First-principles data

Calculations on substitutional Hg on the Ge site in rutile GeO2 (charge -1, spin 1/2, about D2h symmetry, nucleus: Ge with 6 O at 1.78 to 1.93 Å, 3.5 Å from the atom with the most spin, mean of 4 alike) with hybrid DFT (HSE06) yield a ⁷³Ge quadrupolar coupling constant of 44.9 MHz, a η of 0.23 and an integrated spin magnetization in the atom's Voronoi volume of 0.000 electrons.